Computed values

formula & space group & functional & rms displacement u$_{rms}$ of Rb along [100] at T = 298 K [Å] & rms displacement u$_{rms}$ of Rb along [010] at T = 298 K [Å] & rms thermal displacement of Rb atoms parallel to c at 298 K [Å] & rms displacement u$_{rms}$ of Cr along [100] at T = 298 K [Å] & rms displacement u$_{rms}$ of Cr along [010] at T = 298 K [Å] & rms thermal displacement of Cr atoms parallel to c at 298 K [Å] \\
\hline
RbCr$_3$S$_5$ & #12 & r²SCAN & 0.134 & 0.113 & 0.131 & 0.080 & 0.071 & 0.076 \\